{"compound": "RuAl", "space_group": "Pm-3m", "system": "Os migration by the vacancy mechanism, on Al's site, paired with a vacancy of Al", "method": "optB86b-vdW on r2SCAN geometries", "remark": "not checked against measurements; the vacancy wasn't relaxed in its final electronic state; in the lowest pair an atom of Ru has filled the Al vacancy and left its own site empty", "solute-vacancy binding energy (positive if they attract) [eV]": 0.74}